Computed values

Sr$_{2}$CaO$_{3}$ in P-3m1 by DFT (PBEsol) => elastic stiffness constant C$_{13}$ 59.67 GPa, elastic stiffness constant C$_{33}$ 183.0 GPa, elastic stiffness constant C$_{44}$ 68.71 GPa, Hill-averaged Poisson ratio 0.236, speed of sound (longitudinal, polycrystalline) 6.327 km/s, polycrystalline transverse sound velocity 3.720 km/s